monoclinic intermetallic CaY<sub>2</sub>Rh<sub>9</sub> [C2/m, monoclinic], neutral missing Rh atom (VRh) (site 1 of 3), 36-atom supercell, referenced to the pure elements
functional: PET-OMat-S (machine-learned potential)
defect formation enthalpy ΔH<sub>f</sub>: 1.96 eV

tetragonal intermetallic LaNiRhSn<sub>2</sub> [P4/nmm, tetragonal], neutral missing Ni atom (VNi), 30-atom supercell, referenced to the pure elements
functional: MACE-MPA-0 (machine-learned potential)
defect formation enthalpy ΔH<sub>f</sub>: 0.79 eV

Pd3Cu5 [Cmmm], neutral O interstitial, 32-atom cell, Pd-rich
functional: r²SCAN
defect formation enthalpy ΔH<sub>f</sub>: 0.08 eV

triclinic intermetallic Ca<sub>3</sub>LaPt<sub>8</sub> [P1, triclinic], neutral missing Ca atom (VCa) (next to 3 Ca, 1 La and 12 Pt), 36-atom supercell, referenced to the pure elements
functional: r2SCAN+SOC
remark: doubtful: it includes the strain energy of another functional's geometry
defect formation enthalpy ΔH<sub>f</sub>: 2.25 eV

monoclinic Mo<sub>3</sub>WS<sub>7</sub>Se [Cm, monoclinic], neutral Se-on-S antisite (SeS) (site 7 of 7), 24-atom supercell, referenced to the pure elements
functional: r2SCAN+D3(BJ)
defect formation enthalpy ΔH<sub>f</sub>: 0.52 eV

orthorhombic barium zinc oxide (BaZnO<sub>2</sub>) [Cmcm, orthorhombic], neutral interstitial Li atom (Li<sub>i</sub>), 32-atom supercell, referenced to the pure elements
functional: r²SCAN
defect formation enthalpy ΔH<sub>f</sub>: 1.73 eV

Ti2Mo8Ge3Si3 [P1], neutral Ge vacancy (next to 2 Ge and 8 Mo), 32-atom cell, from the pure elements
functional: TM
remark: doubtful: it includes the strain energy of another functional's geometry
defect formation enthalpy ΔH<sub>f</sub>: 1.45 eV

Mg3Hf2TaN6 [C2/m], neutral Hf vacancy, 36-atom cell, from the pure elements
functional: GGA-PBEsol
defect formation enthalpy ΔH<sub>f</sub>: 5.93 eV

rhombohedral intermetallic Nb<sub>3</sub>Ru<sub>4</sub>Ga [R-3m, rhombohedral], neutral missing Nb atom (VNb) (14-fold site), 32-atom supercell, referenced to the pure elements
functional: r²SCAN
defect formation enthalpy ΔH<sub>f</sub>: 1.11 eV

tetragonal rubidium copper fluoride (Rb<sub>2</sub>CuF<sub>5</sub>) [P4/mmm, tetragonal], neutral Cu self-interstitial (Cu<sub>i</sub>), 32-atom supercell, referenced to the pure elements
functional: r²SCAN
defect formation enthalpy ΔH<sub>f</sub>: -2.32 eV

monoclinic ZrMgSi<sub>2</sub>O<sub>7</sub> [C2, monoclinic], neutral missing Si atom (VSi), 33-atom supercell, referenced to the pure elements
functional: MS1
remark: doubtful: it includes the strain energy of another functional's geometry
defect formation enthalpy ΔH<sub>f</sub>: 13.74 eV

Ba2AuGa3Ge4 [P-4m2], neutral Au-on-Ga antisite (5-fold site), 40-atom cell, from the pure elements
functional: PET-OMat-S (machine-learned potential)
defect formation enthalpy ΔH<sub>f</sub>: -0.60 eV

orthorhombic intermetallic V<sub>5</sub>Ga<sub>3</sub> [Fmmm, orthorhombic], neutral missing Ga atom (Va<sub>Ga</sub>) (10-fold site), V-rich environment, 32 atoms per supercell
functional: r²SCAN
defect formation enthalpy ΔH<sub>f</sub>: 3.14 eV

cubic lanthanum zinc germanide (La<sub>2</sub>ZnGe) [Fm-3m, cubic], neutral interstitial H atom (H<sub>i</sub>), 32-atom supercell, referenced to the pure elements
functional: vdW-DF2
remark: doubtful: it includes the strain energy of another functional's geometry
defect formation enthalpy ΔH<sub>f</sub>: 0.18 eV

Sn4Ge2S3Te3 [Pm], neutral S interstitial, 24-atom cell, from the pure elements
functional: GGA-PBEsol
defect formation enthalpy ΔH<sub>f</sub>: 0.94 eV

rhombohedral HgGeF<sub>6</sub> [R-3, rhombohedral], neutral Ge-on-Hg antisite (GeHg), 32-atom supercell, referenced to the pure elements
functional: PET-MAD-S 1.6 (machine-learned potential)
defect formation enthalpy ΔH<sub>f</sub>: -1.19 eV

tetragonal intermetallic YNbSn [P4/nmm, tetragonal], neutral Nb-on-Y antisite (NbY), 24-atom supercell, referenced to the pure elements
functional: DFT-LDA
remark: doubtful: it includes the strain energy of another functional's geometry
defect formation enthalpy ΔH<sub>f</sub>: 2.02 eV

monoclinic magnesium cadmium telluride (Mg<sub>4</sub>CdTe<sub>5</sub>) [Cm, monoclinic], neutral missing Mg atom (VMg) (site 4 of 4), 30-atom supercell, referenced to the pure elements
functional: PBEsol+D3(BJ)
remark: doubtful: it includes the strain energy of another functional's geometry
defect formation enthalpy ΔH<sub>f</sub>: 4.24 eV

monoclinic Al<sub>2</sub>InN<sub>2</sub>As [Cm, monoclinic], neutral N-on-As antisite (NAs) (next to 3 Al and 1 In), 36-atom supercell, referenced to the pure elements
functional: MACE-MPA-0 (machine-learned potential)
defect formation enthalpy ΔH<sub>f</sub>: -1.71 eV

Ga4Al4N7P [Cm], neutral Ga-on-Al antisite (site 4 of 4), 32-atom cell, from the pure elements
functional: GGA-PBEsol
defect formation enthalpy ΔH<sub>f</sub>: 1.71 eV

cubic intermetallic TaV<sub>2</sub>Ru [F-43m, cubic], neutral missing Ta atom (Va<sub>Ta</sub>), 32-atom supercell, referenced to the pure elements
functional: HSE
remark: doubtful: it includes the strain energy of another functional's geometry
defect formation enthalpy ΔH<sub>f</sub>: 3.66 eV

BaPdZnAl [R3m], neutral Pd-on-Al antisite, 32-atom cell, from the pure elements
functional: HSE
remark: doubtful: it includes the strain energy of another functional's geometry
defect formation enthalpy ΔH<sub>f</sub>: -0.16 eV

YbMgSn [P31m], neutral Yb-on-Mg antisite, 27-atom cell, from the pure elements
functional: r²SCAN
remark: doubtful
defect formation enthalpy ΔH<sub>f</sub>: 0.14 eV

trigonal intermetallic Sc<sub>6</sub>PtBi<sub>2</sub> [P31m, trigonal], neutral missing Bi atom (VBi), 27-atom supercell, referenced to the pure elements
functional: MACE-MPA-0 (machine-learned potential)
defect formation enthalpy ΔH<sub>f</sub>: 3.04 eV